Computed values

Task: estimate the CAM-B3LYP result for Ag2ZnSnS4 (space group I-42m) (+1% biaxial strain in the (001) plane) (remark: without LO-TO splitting).
Answer: highest zone-center phonon 345 cm-1

Q: What does AM05 give for TaRhPt (space group Imm2, orthorhombic)?
A: The volume is 15.1 Å³/atom.

Task: estimate the rVV10 result for TaReS3Te (space group P3m1, trigonal).
Answer: density of states within about 0.2 eV of the Fermi level 0.789 states/eV per atom, shear modulus (Hill average) 26.48 GPa, Young's modulus (Hill average) 68.00 GPa, elastic constant C11 132.8 GPa, elastic constant C12 34.26 GPa and elastic constant C13 23.41 GPa

Q: What does r2SCAN give for PtN2 (space group Pa-3) (+0.8% biaxial strain in the (001) plane)?
A: The density is 13.05 g/cm³, the mean distance to the nearest neighbour is 1.639 Å, the shortest distance from N to its first shell of neighbours is 1.418 Å, the longest distance from N to its first shell of neighbours is 1.418 Å and the strain normal to the (001) plane is -0.198 %.